Calculated properties

Li2AgZnF6 (space group P1) by r²SCAN -> MFA critical temperature Tc 7.2 K, θCW -4.9 K, energy span of the magnon dispersion 4.7 meV, spin-wave velocity along the fastest direction 3.0 km s⁻¹, minimum spin-wave velocity 0.33 km s⁻¹
ZrTi2Te4 (space group C2/m) by r²SCAN -> MFA critical temperature Tc 225 K, θCW 225 K, energy span of the magnon dispersion 226 meV